Compound; System; Theory; Remark; EB (bound if positive) relative to 2 separate interstitial H atoms at 5.5 Å in a-InGa3Zn2O8, for EF = E_midgap(a-InGa3Zn2O8) [eV]; Eb (positive = bound) vs. 2 isolated interstitial H atoms 5.5 Å into a-InGa3Zn2O8, EF at the CBM of a-InGa3Zn2O8 [eV]
Ga vacancy decorated with 2 H near the a-Al2O3/a-InGa3Zn2O8 heterointerface; d_int = 2.2 Å (in a-InGa3Zn2O8, from interface #1); r2SCAN; "one site in one model; the defect moves or rebonds away from this site; not checked against measurements"; 0.93; 0.93